HSE06-D3(BJ)//r²SCAN+rVV10 gives the reaction Ru(CO)3(tmm·H)* + H2 → Ru(CO)2(tmm·H)(H2)* + CO on OH-terminated a-Al$_{2}$O$_{3}$ (7.2 groups/nm²) following O–H* + Ru(tmm)(CO)$_{3}$(g) → O–Ru(CO)$_{3}$(tmm·H)* (1.11 nm² supercell) (remark: not checked against measurements; a higher saddle may lie on the way; a lower path may exist; one patch of a glass that a learned potential made; the ligand could probably leave far faster unaided; the precursor's own reaction is doubtful; the saddle covers only part of the step; the saddle may be that of another motion; the slab has a lower form) an activation barrier from the adsorbed state of 1.39 eV and an E$_{TS}$ relative to the separated reactants of 1.25 eV.
rev-vdW-DF2//r²SCAN+rVV10 gives the reaction O-H* + O-AlCl2* → (O)2AlCl* + HCl (later ligand exchange; following O-H* + AlCl3 → O-AlCl2* + HCl; the grafted Al is bonded to one O and one OH of the surface) on OH/H-terminated Si(100)-(2×1), one of each per dimer, with all OH groups on the same side of the dimer row (1.18 nm² surface cell) (remark: r2SCAN+rVV10 missed its lab check on barriers) a ΔE‡ of 0.97 eV, a reverse reaction barrier relative to the adsorbed product state of 0.10 eV and an overall reaction barrier, maximum energy rise from any state to a subsequent state, including product desorption of 1.41 eV.
HSE06-D3(BJ)//r²SCAN+rVV10 predicts that the reaction C2F3O2* + H2 → CF3COOH + H* at a full inhibitor layer of CF3COOH (bound by CF3COOH + NH2* → C2O2F3* + NH3; 3.4 per nm²) on a-Si$_{3}$N$_{4}$ with 4.3 NH$_{2}$/nm² and 4.3 NH/nm² (1.16 nm² supercell) (remark: r2SCAN+rVV10 missed its lab check on layers' densities and losses; its edge-sharing tetrahedra may be unusually reactive; one patch of a glass that a learned potential made; the slab has a lower form) has an activation barrier from the adsorbed state of 2.00 eV, an E$_{TS}$ relative to the separated reactants of 1.88 eV, a final-state energy with products adsorbed, relative to reactants at infinite separation of 0.11 eV, an overall energy change of reaction from isolated reactants to isolated products of 0.94 eV and a by-product desorption energy of 0.84 eV.
rev-vdW-DF2//r²SCAN+rVV10 predicts that the reaction O-H* + GaMe3 → O-GaMe2* + CH4 (GaMe3 = trimethylgallium) on amorphous HfO$_{2}$ with 6.7×10¹⁴ OH/cm² (1.19 nm² supercell) (remark: r2SCAN+rVV10 missed its lab check on barriers; one patch of a glass that a learned potential made) has an activation barrier from the adsorbed state of 0.45 eV and an E$_{TS}$ relative to the separated reactants of -0.43 eV.